Compound  System  Functional  Remark  ¹⁷O quadrupolar coupling constant C_Q [MHz]
amorphous InGaZnO4  O atom (bonded to 3 In and 1 Ga; 3.75 Å from the defect) at an O vacancy (charge +2; the missing O was bonded to 2 In, 1 Ga and 1 Zn; nearest metals Ga at 2.2 Å, Zn at 2.4 Å, In at 2.4 Å, In at 3.0 Å and Zn at 3.4 Å)  LAK on r2SCAN geometries  such values missed their lab check; a learned potential made the glass  -2.55